{"formula": "LaAlS₃", "sg": "R-3c", "xc": "WC", "hole conductivity effective mass (directional harmonic mean) [m_0]": 0.452, "highest phonon frequency at q = 0 for the cell used in the calculation [cm-1]": 394.3}
{"formula": "YB₂C₂", "sg": "I4/mcm", "case": "(101) face, thickness t = 6.4 Å", "xc": "TASK", "density of states N(E) averaged over approximately E_F ± 0.2 eV [states/eV per atom]": 0.283}
{"formula": "V₄CrIr₅", "sg": "P4/mmm", "case": "(101) face, thickness t = 10.7 Å", "xc": "PBEsol", "surface energy γ [J m-2]": 3.13}
{"formula": "YIn6", "sg": "P4/nbm", "case": "(100) surface, 9.8 Å film", "xc": "HSE06", "workfunction [eV]": 3.93}
{"formula": "CaAu3Sn3", "sg": "P21/m", "xc": "r2SCAN+SOC", "remark": "doubtful: it includes the strain energy of another functional's geometry", "formation energy from the elements [eV per atom]": -0.35}
{"formula": "Au2GaSn2", "sg": "Cmc21", "case": "(110) surface, 8.1 Å film", "xc": "HSE06", "density of states N(E) averaged over approximately E_F ± 0.2 eV [states/eV per atom]": 0.313}
{"formula": "MgZr₃N", "sg": "Pmmm", "case": "neutral N vacancy, 30 atoms per supercell, pure elements as reference", "xc": "PET-MAD-S 1.6 (machine-learned potential)", "defect formation enthalpy ΔH_f [eV]": 4.64}
{"formula": "CaScSb", "sg": "I4/mmm", "xc": "MACE-MPA-0 (machine-learned potential)", "volume [Å³ per atom]": 27.5}
{"formula": "cubic Laves phase CaRh₂", "case": "Cd incorporated on the Ca sublattice, substituted fraction x = 1/8", "xc": "PBEsol", "remark": "doubtful", "substitutional energy [eV]": 1.12}
{"formula": "Ti₄P₃", "sg": "I-43d", "xc": "PBEsol+DMFT", "largest screened d-shell local moment in the paramagnetic phase [μB]": 0.121, "maximum equal-time d-shell moment [μB]": 1.635}
{"formula": "MgSc₂Pd₃", "sg": "P4/mmm", "xc": "PBEsol", "formation energy from the elements [eV per atom]": -0.84}
{"formula": "Sr3Sn2GeF18", "sg": "R32", "xc": "SevenNet-l3i5+D3(BJ) (machine-learned potential)", "volume [Å³ per atom]": 16.6}